compound  system  method  q<sub>Hirshfeld</sub> per Mg atom [e]  lowest Hirshfeld partial charge on any F atom [e]  maximum Hirshfeld partial charge among the F atoms [e]
gaseous [MgF2]2  name: magnesium difluoride dimer  ωB97X-D3(BJ)  0.75  -0.44  -0.31